C2NTi6(001) slab (No. 136), 9.2 Å slab
functional: DFT-r2SCAN
work function: 3.14 eV

Pt8Sn(100) slab (No. 139), 8.4 Å slab
functional: DFT-r2SCAN
work function: 5.23 eV

PdV4(100) slab (No. 69), 10.7 Å slab
functional: DFT-HSE06
work function: 3.87 eV

Nb2Ru3Ti(110) slab (No. 123), 6.4 Å slab
functional: r2SCAN+SOC
work function: 4.50 eV

S2Sc3Se2(001) slab (No. 12), 19.1 Å slab
functional: mTASK
work function: 3.56 eV

HfNi4P2(001) slab (No. 136), 3.5 Å slab
functional: DFT-r2SCAN
work function: 4.60 eV

Ba5In2Zn(010) slab (No. 55), 14.1 Å slab
functional: DFT-r2SCAN
work function: 2.04 eV

AlBInSb3(010) slab (No. 44), 8.3 Å slab
functional: DFT-r2SCAN
work function: 4.37 eV

rubidium(001) slab (No. 139), 10.7 Å slab
functional: HISS
work function: 2.12 eV
experiment: Rb (bcc, Im-3m): work function = 2.09 eV

PtRh3(100) slab (No. 139), 9.5 Å slab
functional: vdW-DF-C09
work function: 5.26 eV

Zr2NbBi (P4/mmm), (110) surface, 15.5 Å film
functional: AM05
work function: 3.72 eV

B1 cadmium oxide(001) slab, 11.8 Å slab
functional: SOGGA
remark: doubtful
work function: 4.88 eV